Calculated properties

## Mn diffusion along the Σ9 (111)/(-1-15)[1-10] asymmetric tilt grain boundary in fcc Cu
r²SCAN results
remark: this method missed its lab check; metastable, as the host can rebuild around the defect
migration energy of the Mn–vacancy pair on Cu sites along [1-10]: 0.63 eV